Computed values

rSCAN predicts that AuBiIn [F-43m] has an average volume per atom of 27 A^3/atom.